Computed values

When aqueous [Cd(C4H5O6)(H2O)6]⁺ (capped trigonal prismatic, singlet, ligand bound by 1 carboxyl O, protonated at alcohol O ×2 and carboxyl O; ligand, in any protonation state: L-tartrate) is calculated with ωB97M-V/SMD//B3LYP-D4 with no outer waters, the energy of the highest occupied molecular orbital is -10.214 eV, the ε_LUMO (orbital may be diffuse) is 0.392 eV, the solvation free energy (continuum model) is -372.0 kJ/mol and the dipole moment relative to the centre of mass is 14.78 D.